DFT results

Compound, Symmetry, System, Method, Remark, Result
HgZn2SeTe2, "Imm2, no. 44", uniaxial strain ∥ [010]: -0.5%, DFT (r2SCAN), -, energy relative to the unstrained structure 0.133 meV/atom; uniaxial stress (tension positive) -0.297 GPa
ordered MgSe0.5Te0.5, "P3m1, no. 156", pressure: 4.5 GPa, PET-OMAD-S (machine-learned potential), -, lowest optical phonon frequency at Γ (imaginary shown as negative) 26.72 cm⁻¹
ordered Si0.5Sn0.5, "P6_3mc, no. 186", (0001) plane strained biaxially by -1.5%, hybrid DFT (HSE06), -, average volume per atom 26.4 Å³/atom
Na2InAlSeS3, P1, -, hybrid DFT (HSE06), doubtful: it includes the strain energy of another functional's geometry, enthalpy of mixing ΔH_mix from the I-4 end members Na2InAlSe4 and Na2InAlS4 1.496 meV/atom
Cd6S2Te3Se, "Cm, no. 8", -, hybrid DFT (HSE06), -, computed band gap 0.96 eV
Zn3CuO4, "Pm-3m, no. 221", -, rVV10, -, bulk elastic modulus 167 GPa
Mg3Zr2TiN6, C2/m, -, optB88-vdW, -, average volume per atom 11.1 Å³/atom
SrLiN, "I4mm, no. 107", -, DFT (r2SCAN), -, CBM effective mass 0.27 m₀
Ca2Pt2Cd, "Immm, no. 71", -, DFT (PBEsol), -, "electronic DOS in a window of about ±0.2 eV centered on the Fermi energy 0.420 states/eV per atom; Drude ħω_p (rms average over x, y and z) 5.015 eV; (ρλ)_avg over directions 14.10 10⁻¹⁶ Ω m²"
ZrRhAs, "F-43m, no. 216", -, DFT (r2SCAN), -, "lowest optical phonon frequency at Γ (imaginary shown as negative) 192.2 cm⁻¹; average ε∞ 15.40; κl,avg (300 K) 22.75 W/m·K; average lattice thermal conductivity of the isotopically pure crystal at 300 K 23.36 W/m·K; long-wavelength index of refraction (isotropic average) 3.924; refractive index difference ne − no 0.000"
NiCuIn4, "P4/mmm, no. 123", pressure: 6 GPa, hybrid DFT (HSE06), -, computed band gap 0.00 eV
ordered Hg0.75Zn0.25Se0.25Te0.75, "Pmm2, no. 25", (001) plane strained biaxially by +2.4%, GAM, -, lowest optical phonon frequency at Γ (imaginary shown as negative) 21.29 cm⁻¹
TiMo6Ga, "Amm2, no. 38", -, PET-OMat-S (machine-learned potential), without LO-TO splitting, highest optical phonon frequency at Γ 277 cm⁻¹
Pt5In, "P-62m, no. 189", -, revTPSS, -, electronic DOS in a window of about ±0.2 eV centered on the Fermi energy 1.045 states/eV per atom
Lu2AgP2O, "C2/m, no. 12", -, DFT (r2SCAN), -, ρ 8.375 g cm⁻³; mean distance to the closest neighbouring atom 2.296 Å; unit-cell edge length a 14.61 Å; unit cell dimension b 3.975 Å; c lattice constant 10.16 Å; conventional unit-cell parameter β 133.9 deg
Zr2O, "P-3m1, no. 164", -, WC, -, electronic DOS in a window of about ±0.2 eV centered on the Fermi energy 0.327 states/eV per atom; average band velocity magnitude at EF 4.956 10⁵ m/s
NbWAl, "I4mm, no. 107", using the VWAl cell parameters, rev-vdW-DF2, -, electronic DOS in a window of about ±0.2 eV centered on the Fermi energy 0.526 states/eV per atom; average band velocity magnitude at EF 4.142 10⁵ m/s
In2Al3As2Sb3, R3m, -3% biaxial strain in the (0001) plane, hybrid DFT (HSE06), -, average volume per atom 27.7 Å³/atom
Ti2V3Ni, "R-3m, no. 166", -, DFT (r2SCAN), -, unit-cell edge length a 4.857 Å; c lattice constant 12.40 Å; ρ 6.040 g cm⁻³; mean distance to the closest neighbouring atom 2.579 Å
TiAu2, "I4/mmm, no. 139", -, HISS, without LO-TO splitting, highest optical phonon frequency at Γ 219 cm⁻¹
ordered VCoSi0.25Ge0.75, "P-43m, no. 215", pressure: 16 GPa, hybrid DFT (HSE06), without LO-TO splitting, highest optical phonon frequency at Γ 441 cm⁻¹
Na3MnH6, "R-3, no. 148", -, hybrid DFT (HSE06), -, formation energy from the elements -0.12 eV/atom
ordered Ge0.75Si0.25, "P-4m2, no. 115", pressure: 8 GPa, GFN1-xTB (tight binding), -, average volume per atom 21.7 Å³/atom
K3Ag3AsP, "R3m, no. 160", -, r2SCAN+D4, -, average volume per atom 26.6 Å³/atom